According to PBEsol+DMFT at 600 K, MnTi3N3 [P4/nmm] (double counting: following, bands: pbesol, kelvin: 600) has a proportion of states on the magnetic ions at the poorer edge of the DMFT band gap, defined as 0 if the gap is absent or set by a broad band of 0.00 %.